Within r²SCAN molecular dynamics, one impact of a neutral 5 eV O atom on a-Si$_3$N$_4$ with F and NH (rearranged structure) (incident along the normal, on a line that passes 1.77 Å from H 0.7 Å above the top and 1.30 Å from N at the top, slab at 0 K, depths below the host's highest atom, negative above it) (remark: the total energy wasn't well conserved; one trajectory, not a mean; a learned potential made the glass) is found to have a kinetic energy of the projectile (at 44.6 fs) of 1.07 eV, a kinetic energy of the projectile (at 60.2 fs) of 1.10 eV, a kinetic energy of the projectile (at 86.2 fs) of 0.18 eV, a kinetic energy of the projectile (at 125.1 fs) of 0.37 eV, a kinetic energy of the projectile (at 190.5 fs) of 0.16 eV and a kinetic energy of the projectile (at 231.2 fs) of 0.17 eV.